First-principles data

## the reaction SiH4* → SiH3* + H* on Mo(110) precovered with 4.5 N(CH3)2 per nm², 1.12 nm² cell
RPBE//rev-vdW-DF2 results
remark: the layer rearranges into a higher form than its reference, and a lower one may exist
E_a,rev (from separately adsorbed products): 1.11 eV
TS energy vs. gas-phase reactant: 0.03 eV

## elementary step H2* → 2H* on Ir(111) with a Si precoverage of 16.5 × 10¹⁴ atoms/cm², simulation cell of 1.03 nm² in the surface plane
r2SCAN+rVV10//rev-vdW-DF2 results
remark: the same calculation in rev-vdW-DF2 missed its lab check on clean surfaces' barriers; the layer has a lower arrangement that the search missed; the layer is metastable
E_a,rev (from separately adsorbed products): 2.09 eV
TS energy vs. gas-phase reactant: 0.69 eV

## reaction Co(CO)* → Co* + CO* on Si-terminated CoSi2(111) precovered with 2.7 Co per nm², simulation cell of 1.12 nm² in the surface plane
RPBE//rev-vdW-DF2 results
remark: the program warned about an electronic state; only an estimate, as no saddle converged
E_a,rev (from separately adsorbed products): 1.32 eV

## the reaction SiCl* + H* → HCl* + Si* on Co/Si-terminated CoSi(100) precovered with 16.2 Si per nm², 1.17 nm² cell
optB88-vdW//rev-vdW-DF2 results
remark: the same calculation in rev-vdW-DF2 missed its lab check on clean surfaces' barriers; the surface itself rearranges; the layer rearranges into a lower form than its reference; the barrier may be far too high, as the path may not begin at the reactant's lowest pose; the layer is metastable
E_a,rev (from separately adsorbed products): 1.16 eV